First-principles data

r2SCAN+rVV10 gives initially adsorbate-free monoclinic ZrO₂(001) (restructured, HCl uptake of 0.9 molecules nm⁻²) (1.07 nm² cell) (remark: from a provisional projection) a mean ICOHP of the intact back bonds to O before the modification (surface Zr bonded to 1 Cl of the added atoms) of -4.78 eV and a mean ICOHP of the intact back bonds to O after the modification (surface Zr bonded to 1 Cl of the added atoms) of -4.35 eV.
r2SCAN+rVV10 predicts that 4.7 HF nm⁻² adsorbed on fluorinated anatase TiO₂(001) bearing 4.7 terminal F nm⁻² (1.28 nm² cell) (remark: a rebuilt layer, which a real surface needn't reach; from a provisional projection) has a mean ICOHP of the intact back bonds to O before the modification (surface Ti bonded to 2 F of the added atoms) of -4.36 eV and a mean ICOHP of the intact back bonds to O after the modification (surface Ti bonded to 2 F of the added atoms) of -4.50 eV.
r2SCAN+rVV10 predicts that rearranged bare β-Ga₂O₃(010) after hydrogen adsorption to a coverage of 20.4 nm⁻² (1.37 nm² cell) (remark: a rebuilt layer, which a real surface needn't reach; from a provisional projection) has a mean ICOHP of the intact back bonds to O before the modification (lifted surface Ga bonded to 3 H of the added atoms) of -3.98 eV and a mean ICOHP of the intact back bonds to O after the modification (lifted surface Ga bonded to 3 H of the added atoms) of -4.06 eV.
r2SCAN+rVV10 predicts that initially clean amorphous Al₂O₃ after adsorption of 7.2 HCl/nm² (1.11 nm² cell) (remark: a rebuilt layer, which a real surface needn't reach; from a provisional projection; one patch of a glass that a learned potential made) has a mean ICOHP of the intact back bonds to O before the modification (lifted surface Al bonded to 2 Cl of the added atoms) of -6.46 eV and a mean ICOHP of the intact back bonds to O after the modification (lifted surface Al bonded to 2 Cl of the added atoms) of -4.95 eV.
r2SCAN+rVV10 gives initially clean amorphous InGaZnO₄ after adsorption of 7.7 HBr/nm² (1.16 nm² cell) (remark: a rebuilt layer, which a real surface needn't reach; from a provisional projection; one patch of a glass that a learned potential made) a mean ICOHP of the intact back bonds to O before the modification (lifted surface Zn bonded to 2 Br of the added atoms) of -2.58 eV and a mean ICOHP of the intact back bonds to O after the modification (lifted surface Zn bonded to 2 Br of the added atoms) of -1.23 eV.
r2SCAN+rVV10 gives initially bare tetragonal SrTiO3(001), TiO2-ended, after replacing 5.0 O per nm² by S (1.21 nm² cell) (remark: a rebuilt layer, which a real surface needn't reach; from a provisional projection) a mean ICOHP of the intact back bonds to O before the modification (lifted surface Sr bonded to 4 S of the added atoms) of -0.69 eV and a mean ICOHP of the intact back bonds to O after the modification (lifted surface Sr bonded to 4 S of the added atoms) of -0.31 eV.